{"formula": "O adsorbed on clean GaAs(110), coverage 17.7 nm⁻²", "case": "1.35 nm² cell", "xc": "r2SCAN+rVV10", "remark": "a rebuilt layer, which a real surface needn't reach; from a provisional projection", "avg. ICOHP (Ga–As back bonds, intact), before modification, surface Ga binding 1 added O [eV]": -4.90, "bond-averaged ICOHP for intact back bonds from surface Ga with 1 added O to neighboring As, after modification [eV]": -4.88}